Computed values

* Ta_6 on β-Si3N4(10-10) (4.5 NH2 nm⁻² and 4.5 NH nm⁻²), most stable flat-lying geometry: r²SCAN+rVV10 (remark: the flat form isn't level) min. d(Ta–Ta), intracluster 2.34 Å, nearest-neighbor distance to a surface H atom 1.99 Å, cluster net charge from Bader analysis 0.55 e, cluster-projected net spin moment, Hirshfeld scheme 1.8 μB, cluster–support adhesion energy, E_adh (gas-phase cluster fixed in the adsorbed geometry as reference, positive for binding) 4.59 eV